{"compound": "MgZrRh(001)", "space_group": "Pnma", "system": "8.2 Å slab", "method": "r2SCAN+rVV10", "density of states within about 0.2 eV of the Fermi energy [states/eV per atom]": 0.736}